| Compound | Space group | Functional | Result |
|---|---|---|---|
| UGeO4 | I41/a | r²SCAN+U | main component V_zz of the EFG tensor at Ge 5.92 ×10²¹ V/m²; asymmetry parameter η of the Ge EFG tensor 0.09; abs(C_Q) for Ge 28.1 MHz; position of the highest-frequency peak in the germanium NQR spectrum 4.67 MHz; main component V_zz of the EFG tensor at O 9.49 ×10²¹ V/m²; asymmetry parameter η of the O EFG tensor 0.38 |
| Ga₂Y₇Te₂ | Imm2 | DFT-r2SCAN | main component V_zz of the EFG tensor at Ga -6.25 ×10²¹ V/m²; asymmetry parameter η of the Ga EFG tensor 0.24; abs(C_Q) for Ga 25.9 MHz; position of the highest-frequency peak in the gallium NQR spectrum 13.0 MHz |
| RbGeIO6 | P312 | DFT-r2SCAN | main component V_zz of the EFG tensor at Rb -7.70 ×10²¹ V/m²; asymmetry parameter η of the Rb EFG tensor 0.00; abs(C_Q) for Rb 24.9 MHz; position of the highest-frequency peak in the rubidium NQR spectrum 12.4 MHz; main component V_zz of the EFG tensor at Ge 1.46 ×10²¹ V/m²; asymmetry parameter η of the Ge EFG tensor 0.00 |
| Al₄Fe₅W | P4/mmm | DFT-r2SCAN | main component V_zz of the EFG tensor at W 9.28 ×10²¹ V/m²; asymmetry parameter η of the W EFG tensor 0.00 |